DFT results

tetragonal YScAs(001) slab in P4/nmm, no. 129, 15.5 Å thin film
functional: r²SCAN
mean NN distance: 2.932 Å
slab thickness between the outermost nuclei: 13.17 Å
smallest interatomic separation: 2.900 Å

orthorhombic Co6Ga5Ge(010) slab in Cmmm, no. 65, 12.1 Å thin film
functional: GGA-PBEsol
mean NN distance: 2.408 Å
slab thickness between the outermost nuclei: 10.65 Å
smallest interatomic separation: 2.320 Å

tetragonal Co4ZnGa3(110) slab in P4/mmm, no. 123, 8.0 Å thin film
functional: GGA-PBEsol
mean NN distance: 2.414 Å
slab thickness between the outermost nuclei: 6.430 Å
smallest interatomic separation: 2.355 Å

YCo2Ga2 in I4/mmm, (100) surface, 8.0 Å film
functional: GGA-PBEsol
mean NN distance: 2.433 Å
slab thickness between the outermost nuclei: 6.941 Å
smallest interatomic separation: 2.333 Å

monoclinic Zr2N2O(110) slab in C2/m, no. 12, 11.7 Å thin film
functional: HSE
mean NN distance: 2.018 Å
slab thickness between the outermost nuclei: 11.15 Å
smallest interatomic separation: 1.903 Å

orthorhombic MgLa2O4(110) slab in Cmce, no. 64, 5.0 Å thin film
functional: HSE
mean NN distance: 2.093 Å
slab thickness between the outermost nuclei: 4.265 Å
smallest interatomic separation: 1.947 Å

triclinic Ta3W2Mo2(010) slab in P-1, no. 2, 17.9 Å thin film
functional: r²SCAN
mean NN distance: 2.684 Å
slab thickness between the outermost nuclei: 16.68 Å
smallest interatomic separation: 2.576 Å

tetragonal MnAg3Se4(100) slab in I-42m, no. 121, 8.8 Å thin film
functional: r²SCAN
mean NN distance: 2.428 Å
slab thickness between the outermost nuclei: 8.720 Å
smallest interatomic separation: 2.267 Å

alpha-Po(111) slab, 11.4 Å thin film
functional: r²SCAN
mean NN distance: 3.255 Å
slab thickness between the outermost nuclei: 9.729 Å
smallest interatomic separation: 3.254 Å

ScZnIn2 in Cmcm, (001) surface, 7.4 Å film
functional: r²SCAN
mean NN distance: 2.919 Å
slab thickness between the outermost nuclei: 5.296 Å
smallest interatomic separation: 2.843 Å

Fe2CuAl3, (110) slab, thickness ~8 Å, Ag replacing the outermost Cu atoms
functional: GGA-PBEsol
mean NN distance: 2.452 Å
out-of-plane distance between the outermost atoms: 7.173 Å
nearest-neighbour distance from a substitution site to the rest of the slab: 2.602 Å

Ca2YAu3 in Cmmm, (010) surface, 7.6 Å film
functional: r²SCAN
mean NN distance: 3.015 Å
slab thickness between the outermost nuclei: 5.138 Å
smallest interatomic separation: 2.918 Å

Sc3RuGa2Al3 in P-62m, (10-10) surface, 11.4 Å film
functional: r²SCAN
mean NN distance: 2.628 Å
slab thickness between the outermost nuclei: 10.24 Å
smallest interatomic separation: 2.519 Å

rhombohedral Sc2Pd4ZnIn(10-10) slab in R-3m, no. 166, 5.2 Å thin film
functional: r²SCAN
mean NN distance: 2.621 Å
slab thickness between the outermost nuclei: 3.965 Å
smallest interatomic separation: 2.520 Å

orthorhombic Nb5Sn(100) slab in Cmmm, no. 65, 4.6 Å thin film
functional: r²SCAN
mean NN distance: 2.737 Å
slab thickness between the outermost nuclei: 2.426 Å
smallest interatomic separation: 2.683 Å

tetragonal CrNiN2(110) slab in I-42d, no. 122, 7.6 Å thin film
functional: GGA-PBEsol
mean NN distance: 1.779 Å
slab thickness between the outermost nuclei: 6.303 Å
smallest interatomic separation: 1.658 Å

monoclinic LaScNiS3(010) slab in P2_1/m, no. 11, 5.6 Å thin film
functional: r²SCAN
mean NN distance: 2.380 Å
slab thickness between the outermost nuclei: 4.668 Å
smallest interatomic separation: 2.171 Å

hexagonal TiPo(11-20) slab in P6_3/mmc, no. 194, 3.7 Å thin film
functional: r²SCAN
mean NN distance: 2.891 Å
slab thickness between the outermost nuclei: 2.934 Å
smallest interatomic separation: 2.891 Å

In2GaAlSe6 in C2/c, (001) surface, 7.9 Å film
functional: HSE
mean NN distance: 2.437 Å
slab thickness between the outermost nuclei: 7.901 Å
smallest interatomic separation: 2.246 Å

CuBiSF2 in Cmcm, (110) surface, 7.3 Å film
functional: HSE
mean NN distance: 2.186 Å
slab thickness between the outermost nuclei: 6.111 Å
smallest interatomic separation: 2.165 Å

monoclinic HfZrS2Se2 in Cm, no. 8, nanosheet, 2 monolayers
functional: HSE06+D3
mean NN distance: 2.579 Å
out-of-plane distance between the outermost atoms: 9.441 Å
average layer spacing d_avg: 6.196 Å

Y3Ni2CuAl3, (10-10) film, about 12 Å thick (on the ordered crystal's own axes), with La for the outermost Y
functional: GGA-PBEsol
mean NN distance: 2.636 Å
out-of-plane distance between the outermost atoms: 11.11 Å
nearest-neighbour distance from a substitution site to the rest of the slab: 2.801 Å

C14 Laves phase ScTc2(10-10) slab in P6_3/mmc, no. 194, 13.5 Å thin film
functional: r²SCAN
mean NN distance: 2.650 Å
slab thickness between the outermost nuclei: 11.90 Å
smallest interatomic separation: 2.371 Å

tetragonal Ti5Se4(101) slab in I4/m, no. 87, 9.7 Å thin film
functional: r²SCAN
mean NN distance: 2.526 Å
slab thickness between the outermost nuclei: 8.481 Å
smallest interatomic separation: 2.426 Å